SevenNet-l3i5 (machine-learned potential) predicts that ScAl3Te6 (R3) has a ΔH_f of -0.56 eV atom⁻¹.